Simulation summary

gas-phase dissociative ionization e⁻ + CpH → Cp + H⁺ + 2 e⁻, parent molecule: cyclopentadiene by PBE0-D3(BJ)//ωB97X-D3(BJ) => thermochemical threshold energy at 0 K 16.95 eV
monoclinic hafnium oxide, vacancy–La complex (VO–LaHf), charge +2, spin 1/2, on the O site with 3 Hf at a mean 2.08 Å, about C1 symmetry, nucleus: Hf with 7 O at 2.03 to 2.59 Å, 2.59 Å from the atom with the most spin by PBEsol on HSE06 geometries (remark: the isotropic part lacks core polarization) => isotropic ¹⁷⁷Hf hyperfine coupling a -3.91 MHz, axial ¹⁷⁷Hf hyperfine coupling b (A∥ = a + 2b) 0.16 MHz
zinc-blende BP in F-43m, interstitial Ti by HSE => distance from the Ti atom to its nearest neighbour, B (charge 0) 2.00 Å, distance from the Ti atom to its nearest neighbour, B (charge -1) 2.01 Å
Ga(OH)<sub>2</sub>(H<sub>2</sub>O)-NH<sub>2</sub> + H<sub>2</sub>O<sub>2</sub> reaction in water (Ga–N bond oxidation, cluster model of GaN), multistep oxidation in 1 M etchant with 3 extra explicit solvent waters by ωB97M-V/C-PCM//B3LYP-D4 (remark: this method missed its lab check; the change with temperature is unreliable; probably too high, as this functional overestimates saddles with a long O-O bond; the metal has fewer neighbors than in many solids, so may react far more easily than its film; the metal may hold too few waters; ωB97M-V's barriers on metals are below measured ones) => log10 of the Eyring rate per bond in s⁻¹ (80 °C, 1 mol/L of etchant) -11.7
gaseous AlCl(AsH3), name: (arsine)chloroaluminium by ωB97M-V//ωB97X-D3(BJ) => Al 3s share of the orbital emptied by vertical ionization 56 %, Cl 3p share of the orbital emptied by vertical ionization 15 %, Al 3p share of the orbital emptied by vertical ionization 12 %, As 4p share of the orbital emptied by vertical ionization 8 %, root-mean-square radius of the orbital emptied by vertical ionization 2.1 Å
gas-phase reaction CoCp(C2H4)2 → CoCp(C2H4) + C2H4 by a collision-limit estimate on ωB97M-V//PBE0-D3(BJ) (remark: not checked against measurements; unsure, as CCSD(T) disagrees; at the collision or kT/h limit) => log10 of an upper bound on the high-pressure rate constant in s⁻¹ (200 °C) 13.0, log10 of an upper bound on the high-pressure rate constant in s⁻¹ (300 °C) 13.1, log10 of an upper bound on the high-pressure rate constant in s⁻¹ (400 °C) 13.1
the gas-phase dissociative ionization e⁻ + CoOF → CoO⁺ + F + 2 e⁻ by PBE0-D3(BJ)//ωB97X-D3(BJ) (remark: not checked against measurements) => thermochemical threshold energy at 0 K 13.60 eV
amorphous Si3N4 with 4.3 NH2 and 4.3 NH per nm², C atom (in C7H6O; bonded to 3 C) of reacted benzaldehyde (inserted into a surface Si-N bond), coverage 0.86 per nm² by r²SCAN+rVV10 (remark: one small patch, and a learned potential made the glass; the surface is metastable, as it has a lower form; other products may be lower) => shortest bond length C-C 1.39 Å, longest bond length C-C 1.51 Å, height above the adsorbate-free surface's top heavy atom 0.7 Å
adsorbate-free Mo (110) facet, C atom (in C5H15N2Si; bonded to 3 H and Si) of reacted SiMe2(NMe2)2 (split into C5H15N2Si (on Mo) and CH3 (on Mo)), at a coverage of 0.89/nm² by r²SCAN on r²SCAN+rVV10 geometries (remark: other products may be lower) => Bader charge of C (ground state) -0.66 e, Bader charge of C (with the core hole, counting its charge) -1.39 e, adsorbate's gain of Bader electrons with the core hole (which overstates the charge transfer) 0.58
rutile TiO2, (110) film at +1% biaxial strain, space group Imma, the ideal rutile cell's axes a ≤ b by r²SCAN+rVV10 (remark: not checked against measurements; its symmetry isn't settled) => lattice constant a 4.596 Å, lattice constant b 4.596 Å, lattice constant c 2.980 Å, volume per formula unit 31.47 Å³, largest deviation of a cell angle from 90° 0.9 degrees
an isolated pair of neutral Ag and Lu atoms, lowest electronic state found, spin-unrestricted by scalar-relativistic r²SCAN => net number of unpaired spins (1.6 Å apart) 2, net number of unpaired spins (1.8 Å apart) 0.00, net number of unpaired spins (2 Å apart) 0.00, net number of unpaired spins (2.2 Å apart) 0.00, net number of unpaired spins (2.4 Å apart) 0.00
gas-phase reaction [GaCl2(OMe)]2 → 2 GaCl2(OMe) by r²SCAN-D4//PBE0-D3(BJ) (remark: not checked against measurements) => dissociation enthalpy at 298 K 220.1 kJ/mol
lutetium-doped HfO<sub>2</sub>, monoclinic P21/c polymorph, 12.5% cation-site substitution, 3.12% of O sites vacant as compensation, zero stress, one Hf<sub>28</sub>Lu<sub>4</sub>O<sub>62</sub> special quasirandom structure (SQS) by HSE06 on r²SCAN+rVV10 geometries (remark: not checked against measurements) => energy relative to the polar Pca21 phase -51.9 meV per formula unit
bare Ru(0001), reaction [C2H5O]* + Ru(dmbd)(CO)3 → [C2H5O]Ru(dmbd)(CO)2* + CO (Ru(dmbd)(CO)3 = tricarbonyl(2,3-dimethylbutadiene)ruthenium) at a full inhibitor layer of ethanol (bound by EtOH → C2H5O* + ½ H2; 5.7 per nm²), 1.57 nm² cell by optB88-vdW//r²SCAN+rVV10 (remark: not checked against measurements; a spectator ligand has slipped on or left its metal; an unconfirmed saddle) => transition-state energy (relative to the separated reactants) 1.76 eV, activation barrier (from the adsorbed state) 2.36 eV
aluminum (Al) in Fm-3m, freestanding [100]-oriented nanowire, 0.45 nm in diameter,, periodic cell containing 4 atoms by PBEsol on rescaled r²SCAN geometries (remark: not checked against measurements; run without spin, though it may be magnetic) => excess energy over the bulk crystal (0 K) 1.374 eV/atom, excess energy per nominal surface area (0 K) 1.54 J/m²
amorphous In-Ga-Zn oxide (In:Ga:Zn = 4:1:1), O atom (bonded to 1 In, 1 Ga and 2 Zn; to 1 In, 1 Ga and 1 Zn without the defect; 3.20 Å from the defect) at an O vacancy holding two H (charge +2; as one H on metal and a hydroxyl; the missing O was bonded to 3 In and 1 Ga; nearest metals In at 2.2 Å, In at 2.2 Å, In at 2.3 Å, Ga at 2.4 Å and In at 3.1 Å) by r²SCAN (remark: not checked against measurements; a learned potential made the glass; without the cell's charged background, about 0.2 eV higher per unit of positive charge; with the core hole its sign may differ) => initial-state O 1s binding-energy shift (relative to its element's mean in the defect-free film) 0.66 eV, initial-state O 1s binding-energy shift (relative to the same atom without the defect) 0.63 eV
bare (111) face of platinum, reaction Mo(NtBu)2(NMe2)2 → C12H29MoN4* + H* (by C-H scission; Mo(NtBu)2(NMe2)2 = bis(tert-butylimido)bis(dimethylamido)molybdenum), lateral cell area 1.07 nm², under 10 Pa of gas by transition-state theory on optB88-vdW//r²SCAN+rVV10 (remark: r2SCAN+rVV10 missed its lab check on sticking probabilities; its electronic state is in doubt; with estimated vibrations) => log10 of the net rate per site in s⁻¹, ignoring competing reactions (150 °C) 4.0, log10 of the net rate per site in s⁻¹, ignoring competing reactions (250 °C) 4.1, log10 of the net rate per site in s⁻¹, ignoring competing reactions (350 °C) 4.1, log10 of the net rate per site in s⁻¹, ignoring competing reactions (450 °C) 4.0
gas-phase reaction CoF2 + H2 → CoHF + HF by transition-state theory on PBE0-D3(BJ) (remark: not checked against measurements; the saddle lies below the separated products; oxidative addition wasn't searched) => log10 of the rate per molecule in s⁻¹ under 100 Pa of the co-reactant (200 °C) -3.9, log10 of the rate per molecule in s⁻¹ under 100 Pa of the co-reactant (300 °C) -2.3, log10 of the rate per molecule in s⁻¹ under 100 Pa of the co-reactant (400 °C) -1.2
amorphous In-Ga-Zn-O (In:Ga:Zn = 5:1:6), In atom (bonded to 6 O; 3.93 Å from the defect) at an O vacancy holding two H (charge 0; as two H on metals; the missing O was bonded to 1 In, 1 Ga and 1 Zn; nearest metals Zn at 1.9 Å, Ga at 1.9 Å, In at 2.3 Å, Zn at 3.4 Å and Zn at 3.5 Å) by LAK on r²SCAN geometries (remark: such values missed their lab check, which had only other elements; a learned potential made the glass) => quadrupole coupling C_Q of ¹¹⁵In 124 MHz
a shorted capacitor of polar (Pca21) ZrO2 (001) between Mo-ended MoN(0001) electrodes, 8 cation planes thick, NiAs-type MoN strained to fit the film, abrupt single-domain model, polarization counted from cubic fluorite, planes counted from the interface that the polarization points away from by r²SCAN+rVV10 (remark: not checked against measurements; the electrode is strained by up to 7.6%) => density of states at the Fermi level in cation plane 7 0.0047 per eV per cation, density of states at the Fermi level in cation plane 8 0.11 per eV per cation
gas-phase dissociative electron attachment e⁻ + SeCl(OiPr) → SeCl⁻ + OiPr by PBE0-D3(BJ)//ωB97X-D3(BJ) (remark: not checked against measurements) => thermochemical threshold energy at 0 K -0.04 eV
amorphous hydrogenated carbon (a-C:H) containing 36 at.% hydrogen (C<sub>96</sub>H<sub>54</sub> model), reaction C=C + H2O → C(OH)-CH of one molecule with one C=C bond, at one 1.33 Å bond picked as typical, with the attacked C bonded to 3 C, and the double bond's other C to 3 C at angles of 108° and 125° to the bond, before the molecule comes by r²SCAN+rVV10 (remark: the glass is a bond-switching model) => Bader charge of the attacked C -0.20 e, Bader charge of the double bond's other C 0.09 e
a (001) superlattice of rutile TiO2 and SnO2, 7 and 1 cation planes in turn, stress-free, space group Pmna, the ideal rutile cell's axes a ≤ b by r²SCAN+rVV10 (remark: this method missed its lab check; undoped rutile TiO2 comes out much too soft) => soft-mode frequency along a 56 cm-1, soft-mode frequency along b 56 cm-1, soft-mode frequency along c 82 cm-1, soft-mode share of the ionic permittivity along a 0.29, soft-mode share of the ionic permittivity along b 0.29, soft-mode share of the ionic permittivity along c 0.67
GeSi<sub>3</sub> in P-4m2, F-for-Ge substitution (FGe), ordered alloy by r²SCAN with HSE06 band edges (remark: unreliable, as a larger cell changes the relaxation energy greatly; this method missed its lab check on levels) => mean phonon energy (electron capture at charge +1) 36 meV